P21/c ZrO2 co-doped with 6.25% Al and 6.25% Ga on the cation sublattice, charge-compensated by vacancies on 3.12% of O sites, fully relaxed, single Zr28Al2Ga2O62 SQS
functional: r²SCAN
mean strain-clamped static permittivity, electronic plus ionic: 19.2
lowest principal static dielectric constant at constant strain: 16.9
intermediate principal static dielectric constant (strain-clamped): 19.6
highest principal component of the static clamped-strain permittivity: 21.2

aqueous reaction with reactants H2O2 and GeH(GeH3)2(SiH3) and products H2O and GeH(GeH3)(SiH3)(OGeH3), pure water as a continuum only, non-dissociated solutes at 1 mol/L
functional: ωB97M-V/C-PCM//B3LYP-D4
remark: checked against only a few measurements
free-energy change ΔG from reactants to products at 25 °C: -326.5 kJ/mol

BAs (space group F-43m), Cd on B's site at the coherent twin boundary on (111), a rotation twin, charge -1
functional: r²SCAN (VASP)
remark: not checked against measurements; uncertain by about 0.005 eV from the potential step across the fault
dopant segregation energy at the site closest to the fault plane, taken from the side of the polar fault with the lower dopant energy, negative values meaning segregation is favored: -0.160 eV

monoclinic HfO2 (space group P21/c), Mg on Hf's site next to N on O's site, in its lowest form at each charge
functional: HSE
remark: the supercell may bias an open shell's anisotropy; not checked against measurements
lowest principal value of the elastic dipole tensor for q = +2, E_F = E_VBM (positive = expansive): 3.0 eV
middle of the three eigenvalues of the elastic dipole P, charge state q = +2, Fermi level pinned at the VBM, P > 0 for expansion: 9.1 eV
largest eigenvalue of the defect force-dipole tensor at charge +2, with the Fermi level at the valence band edge (positive when the defect expands the lattice): 11.1 eV

amorphous 5:1:3 indium-gallium-zinc oxide, Ga atom (neighbours O at 1.89, 1.91, 2.00 and 2.03 Å; H at 1.73 Å; nearest metal In at 3.08 Å; 1.73 Å from the defect) at an O vacancy holding two H (charge +2; as one H on metal and a hydroxyl; the missing O was bonded to 3 In and 1 Ga; nearest metals Ga at 1.8 Å, In at 2.3 Å, In at 2.3 Å, In at 2.3 Å and In at 3.5 Å)
functional: r²SCAN
remark: not checked against measurements; a learned potential made the glass; without the cell's charged background, about 0.2 eV higher per unit of positive charge; with the core hole its sign may differ
initial-state Ga 1s core-level binding energy shift relative to the Ga average in the defect-free film: 0.64 eV
initial-state contribution to the Ga 1s binding energy shift, referenced to the same atom with no defect present: 0.58 eV

CH3C(CH2)OH adsorbed on Ni/Si-terminated NiSi(111)
functional: rev-vdW-DF2
remark: this method missed its lab check
adsorption energy E_ads (negative = bound): -1.75 eV
formation energy relative to CH4(g), H2O(g) and H2(g): 1.59 eV

gas-phase reaction Hf(NMe2)3(OiPr) → Hf(NMe2)3(OH) + propene
functional: ωB97M(2)//PBE0-D3(BJ)
remark: not checked against measurements
enthalpy of activation, ΔH‡, at T = 298 K for one step: 269.6 kJ/mol

monoclinic ZrO2 (space group P21/c, no. 14), interstitial nitrogen (N_i), charge +2, spin 1/2, about C1 symmetry, nucleus: O with 3 Zr at 2.04 to 2.15 Å, 2.56 Å from the atom with the most spin
functional: HSE
isotropic ¹⁷O HFCC: -3.73 MHz
¹⁷O dipolar hyperfine coupling T (A∥ = a_iso + 2T): -1.78 MHz
¹⁷O quadrupolar coupling constant C_Q: -0.79 MHz
EFG asymmetry parameter η: 0.44
Voronoi atomic spin population ρ: 0.009 electrons
spin-up minus spin-down p occupation in the atom's PAW sphere: 0.007 electrons

CoAl (space group Pm-3m), interstitial C, under 1 bar each of CH4 and H2, if no compound forms
functional: r²SCAN+rVV10 on rescaled r²SCAN geometries
remark: not checked against measurements; run without spin, though r2SCAN would give the crystal moments
log₁₀ solubility of C (C/host atomic ratio) at 100 °C: -57.5
log₁₀ solubility of C (C/host atomic ratio) at 400 °C: -29.5
log₁₀ solubility of C (C/host atomic ratio) at 800 °C: -16.3

HfF4(100) with an extra HfF4 formula unit, ligand transfer F* + Al(CH3)3 → CH3* + AlF(CH3)2, which hands CH3 to the added Hf atom (originally bonded to 6 F), 1.52 nm² supercell
functional: rev-vdW-DF2//r²SCAN+rVV10
remark: r2SCAN+rVV10 missed its lab check on barriers; a lower path may exist
activation energy E_a, referenced to the adsorbed state: 0.51 eV
relative energy of the transition state, with the separated reactants as zero: -0.67 eV
backward barrier from the adsorbed product state: 0.91 eV
overall barrier including desorption (largest rise from any state to a later one): 1.79 eV

Si(nPr)Cl3 adsorbed on bare Cu2O(111), adsorbed as the whole molecule, 0.81 per square nanometre
functional: r²SCAN+rVV10
remark: at best metastable, as a reacted form is lower in r2SCAN+rVV10
total Bader charge summed over the adsorbate atoms, net of nuclear charge: 0.01 e
change in vacuum level on adsorption: -0.56 eV

4H-SiC (space group P63mc), In on Si's site, on the hexagonal site of Si, net spin 1 μB at charge 0 and 0 μB at charge -1
functional: HSE
total mass-weighted distortion ΔQ (0/-1): 0.71 amu^½ Å
largest shift in atomic position between the relaxed 0 and -1 charge states: 0.06 Å

hexagonal ordered Mg0.75Hg0.25 (space group P63/mmc, no. 194), relaxed using the r2SCAN functional
functional: LAK
Sharvin conductance per unit area through the (0001) plane: 0.355 ×10¹⁵ S/m²
Sharvin conductance per unit area through the (10-10) plane: 0.424 ×10¹⁵ S/m²
Sharvin conductance per unit area through the (11-20) plane: 0.425 ×10¹⁵ S/m²
Sharvin conductance per unit area through the (10-11) plane: 0.406 ×10¹⁵ S/m²

solid C20H34Ge2N4 (SMILES CC[N]1[Ge][N](CC)c2cc3c(cc21)[N](CC(C)(C)C)[Ge][N]3CC(C)(C)C), molecular crystal, space group P21/c, 4 formula units per primitive cell
functional: r²SCAN+rVV10//rev-vdW-DF2
remark: the same calculation in rev-vdW-DF2 missed its lab check on differences between like compounds
magnitude of the static lattice energy (vibrations neglected): 167.8 kJ/mol
enthalpy of sublimation at 298 K, estimated as the static sublimation energy minus 2RT: 162.9 kJ/mol

the reaction BH2OH* → BHOH* + H* on Mo(110)
functional: RPBE//rev-vdW-DF2
remark: not checked against measurements
ΔE_rxn (species adsorbed separately): -0.19 eV

CO adsorbed on bare Si(100), with buckled dimers (p(2×2)), coverage 0.85 per nm², intact
functional: RPA@PBEsol//r²SCAN+rVV10
remark: the same calculation in CCSD(T)-corrected RPA+rSE missed its lab check
adsorption energy (negative if bound): -0.48 eV

CH3C(CH)CHC(CH2)CH3 adsorbed on Ru(0001)
functional: rev-vdW-DF2
q_Bader(ads): -0.73 e
ΔΦ upon adsorption (1 adsorbate per 1.02 nm²): -1.07 eV
highest harmonic vibrational frequency of the adsorbate: 3020 cm^-1

anatase TiO2, (112) film at -2% biaxial strain, space group C2/c, the ideal anatase cell's axes a ≤ b, single domain at 0 K and fixed strain
functional: DFT-LDA
remark: the same calculation in r2SCAN+rVV10 missed its lab check
directionally averaged static relative permittivity ε_r: 42.3
out-of-plane static dielectric constant: 51.9
total (electronic + ionic) dielectric constant along a: 50.1
static ε_r along b: 50.1
static relative permittivity along the c axis: 26.7

amorphous InGaZnO4 generated with a cooling rate of 3 K/ps, Ga atom (bonded to 4 O; 3.55 Å from the defect) (the higher in coupling of 2 such) at interstitial H (charge +1; as a hydroxyl; nearest metals Zn at 2.4 Å, In at 2.7 Å, Zn at 2.9 Å, Ga at 3.0 Å and Zn at 3.0 Å)
functional: r²SCAN
remark: such values missed their lab check; a learned potential made the glass; includes a lasting rearrangement of the glass
⁷¹Ga QCC (C_Q): 22.9 MHz
EFG asymmetry parameter η: 0.69

TiFCl2 + Cl⁺ dissociation channel of isolated TiFCl3⁺
functional: ωB97M-V//ωB97X-D3(BJ)
remark: not checked against measurements
D(0 K): 5.21 eV

dehydrated amorphous SiO2 with strained, exposed Si sites and 1.4 free OH/nm², O atom (in C2F3O2; bonded to C, and to Si of the surface) of reacted CF3COOH (split into C2F3O2 (on Si) and H (on O)), surface coverage 0.69 nm⁻²
functional: HSE06 ΔSCF on r²SCAN+rVV10 geometries
remark: its lab check passed, but had no case like this; one small patch, and a learned potential made the glass; the surface is metastable, as it has a lower form; other products may be lower
O 1s binding energy (referenced to the vacuum level of the adsorbate-free surface, calibrated to one measured line): 539.82 eV
O 1s relative binding energy (substrate line set to zero): 1.66 eV

otherwise H-covered Ge(001)-2×1, with its top layer of Si, reaction Cl* + H* → HCl(g) (recombinative desorption) at neighbouring atoms of two dimers in one row (Si-Cl and Si-H), 2.56 nm² cell
functional: RPBE//r²SCAN+rVV10
remark: not checked against measurements; a state with two lone dangling bonds may have a lower, spin-polarized form
reaction energy including product desorption: 2.72 eV
energy of reaction to the adsorbed products (desorption not included): 2.65 eV
E_des of the gaseous product: 0.06 eV

t-HfO2 (space group P42/nmc) co-doped with 12.5% La and 6.25% Ge on cation sites plus 3.12% compensating V_O per O site, fully relaxed, single Hf26La4Ge2O62 SQS
functional: r²SCAN+rVV10
remark: not checked against measurements; the tetragonal cell is distorted, and is tetragonal only on average
smallest pseudocubic lattice constant: 5.132 Å
pseudocubic lattice parameter b_pc, with a_pc ≤ b_pc ≤ c_pc: 5.144 Å
longest cell edge in the pseudocubic setting: 5.180 Å

the aqueous equilibrium [Cu(C6H5N3)(H2O)2]⁺ ⇌ [Cu(C6H4N3)(H2O)] + H2O + H⁺, ligand, in any protonation state: benzotriazole
functional: PBE0-D3(BJ)/SMD//B3LYP-D4 with no outer waters and a literature proton hydration energy
remark: the same calculation in ωB97M-V/SMD missed its lab check; the method's mean absolute error on like measurements is 4.1 log units
pKa value at 25 °C: 6.7